Simulation summary

compound, symmetry, system, method, remark, result
GaPd₃, "P6₃/mmc, #194", -, optB86b-vdW, -, E_form -0.4 eV/atom
ramsdellite TiO2, Pnma, "Se substituting for O (site 1 of 2), 1 in 16", DFT-HSE06, doubtful: it includes the strain energy of another functional's geometry, ΔE_sub 4.8 eV
GaRh₄Sc₂Zn, "P4/mmm, #123", -, BEEF-vdW, -, density of states within about 0.4 eV of the Fermi energy 0.329 states/eV per atom
As₃N₂Ni₄SbSr₄, "P1, #1", -, DFT-r2SCAN, -, volumetric mass density 5.806 g cm⁻³; average nearest-neighbor distance 2.214 angstrom; lattice parameter along the a axis 6.239 angstrom; b-axis lattice constant 6.359 angstrom; c 8.033 angstrom; average bond length from As to its 3 closest atoms 2.373 angstrom
Bi₄PdRh, "P4/mmm, #123", "(101) surface, 7.7 Å film", PET-MAD-S 1.6 (machine-learned potential), -, E_surf 0.5 J/m^2
AgAu₂RhSc₄, "R3̄m, #166", "(112̄0) surface, 7.1 Å film", DFT-r2SCAN, -, density of states within about 0.2 eV of the Fermi energy 0.682 states/eV per atom
PbSeTeZn, -, "substitutional thallium on the lead site (TlPb) in a sheet, 1 in 9", DFT-HSE06, doubtful: it includes the strain energy of another functional's geometry, ΔE_sub 0.8 eV
BiGaSn₂, "I4̄2d, #122", "(110) surface, 6.8 Å film", DFT-PBEsol, -, density of states within about 0.2 eV of the Fermi energy 0.246 states/eV per atom
Co₂Si₂Zr, "I4/mmm, #139", -, r2SCAN+rVV10, -, density of states within about 0.4 eV of the Fermi energy 0.483 states/eV per atom
Co₂Hf₂Zn, "Immm, #71", -, PET-OMat-S (machine-learned potential), -, mean atomic volume 16 Å³/atom
Ga₆Ir₄Y, "I4̄2m, #121", -, DFT-r2SCAN, -, lattice parameter along the a axis 6.528 angstrom; c 9.235 angstrom; volumetric mass density 10.77 g cm⁻³; average nearest-neighbor distance 2.478 angstrom; shortest interatomic contact 2.406 angstrom
RbBaRhF6, F-43m, "K substituting for Rb, 1 in 4", r2SCAN+D3(BJ)-ATM, -, theoretical maximum bandgap in the neighbourhood of the Fermi energy 2.770 eV; theoretical gap between the highest occupied and lowest unoccupied levels 2.770 eV
O₂Se₃Y₄, "C2/m, #12", "substitutional phosphorus on the selenium site (PSe) (6-fold site), 1 in 9", DFT-r2SCAN, -, density of states within about 0.4 eV of the Fermi energy 0.265 states/eV per atom
Co₃ScTi₂, "P4/mmm, #123", -, SevenNet-0 (machine-learned potential), -, lowest optical-branch frequency at the BZ center (negative for an imaginary mode) -58.12 1/cm
S₈Zr₅, "R3̄m, #166", "neutral missing sulfur atom (VS) (3-fold site), 26-atom cell", DFT-PBEsol, -, density of states within about 0.4 eV of the Fermi energy 0.479 states/eV per atom
Ge₂Si₅, "Cm, #8", "neutral missing germanium atom (VGe) (site 2 of 4), 42-atom cell, Si-rich", DFT-r2SCAN, -, ΔE_f 3.3 eV
CsK₂S₂Tl, "Pmn2₁, #31", -, DFT-r2SCAN, -, volumetric mass density 4.061 g cm⁻³; average nearest-neighbor distance 3.045 angstrom; lattice parameter along the a axis 5.166 angstrom; b-axis lattice constant 7.609 angstrom; c 9.979 angstrom; average bond length from Cs to its 13 closest atoms 3.759 angstrom
Au₂CaGe₂, "I4/mmm, #139", "substitutional antimony on the germanium site (SbGe), 1 in 10", DFT-HSE06, -, ΔE_sub -0.1 eV
Al₇Cr₂Ga₅Ti₂, "I4̄2m, #121", -, DFT-PBEsol, -, theoretical band gap 0.0 eV
MgZn2Se3, I-4m2, "(100) surface, 6.1 Å film", DFT-r2SCAN, -, ionization potential 6.0 eV
IrLa₄PdTe₂, "P2/m, #10", "neutral tellurium antisite on the iridium site (TeIr), 32-atom cell, from the pure elements", optB88-vdW, doubtful: it includes the strain energy of another functional's geometry, ΔE_f -1.6 eV
Ga4AsSb3, Cm, "neutral As vacancy (site 1 of 2), 32-atom cell, from the pure elements", r2SCAN+D3(BJ)-ATM, -, ΔE_f 3.3 eV
CrLiSe₂, "P3̄m1, #164", -, DFT-HSE06, -, max. atomic spin moment m_s 3.135 μB
FeNi, -, "(110)-oriented slab, about 10 Å thick ({110} on the underlying cubic axes), with Co for the outermost Fe", DFT-HSE06, -, net magnetization 1.9 μ_B/atom